Formula	Symmetry	System	Method	Remark	Ionization energy [eV]
In<sub>2</sub>GaPAs<sub>2</sub>	P3m1	(11-20) slab, 6.3-Å-thick slab	r2SCAN meta-GGA	-	5.32
InSb<sub>3</sub>Se<sub>4</sub>Te<sub>2</sub>	-	ultrathin sheet	DFT (PBEsol)	doubtful	5.38
YN	Fm-3m	(001) slab, 12.1-Å-thick slab	DFT (PBEsol)	-	3.22
fergusonite LuTaO<sub>4</sub>	C2/c	(010) slab, 10.9-Å-thick slab	HSE06@PBE	-	8.46
In<sub>3</sub>GaTe<sub>2</sub>Se<sub>2</sub>	Cm	ultrathin sheet, layer number N = 1	HSE06 hybrid DFT	doubtful	6.03
MgTe	F-43m	(110) surface, 16.1 Å film	HSE06 hybrid DFT	-	6.38
CdPSe<sub>3</sub>	R-3	ultrathin sheet, layer number N = 1	PBEsol+D3	-	5.52
portlandite CaH<sub>2</sub>O<sub>2</sub>	-	ultrathin sheet, 3-layer slab	r2SCAN+D3(BJ)	-	5.14
ZnCl<sub>2</sub>	R-3m	ultrathin sheet, 4-layer slab	HSE06@PBE	-	8.87
rutile GeO<sub>2</sub>	-	(100) slab, 11.1-Å-thick slab	DFT (PBEsol)	-	8.35
BGaAlP3	Imm2	(010) surface, 7.2 Å film	revPBE+D3(BJ)	-	4.96
theta-Al<sub>2</sub>O<sub>3</sub>	-	(001) slab, 16.5-Å-thick slab	HSE06@PBE	-	7.91